Computed values

With HSE06 hybrid DFT, we obtain for orthorhombic Al1 Ga1 Po4 Sr1 [I222, #23] a calculated band gap of 0.79 eV.
With HSE06 hybrid DFT, we obtain for monoclinic Ag1 Cs1 K1 Sb1 [P2₁/m, #11] (ε_biax = -1.2% in the (001) plane) a calculated band gap of 1.60 eV.
Calculations on rhombohedral Ba1 Bi2 S4 [R-3m, #166] with HSE06 hybrid DFT yield a calculated band gap of 1.67 eV.
Calculations on trigonal Ca1 Cl6 Rb1 Sb1 [P312, #149] with r2SCAN meta-GGA yield a calculated band gap of 3.89 eV.